Computed values

## a-InGaZnO4 (low density, 5.24 g/cc), O atom (bonded to 1 In, 1 Ga and 1 Zn; 3.10 Å from the defect) at interstitial H (charge -1; as H on metal; nearest metals Ga at 1.6 Å, In at 2.0 Å, Ga at 2.9 Å, Ga at 3.1 Å and Ga at 3.1 Å)
HSE06 on r2SCAN geometries results
remark: such values missed their lab check; a learned potential made the glass; usually not the lowest form at this charge
¹⁷O quadrupolar coupling constant C_Q: 5.38 MHz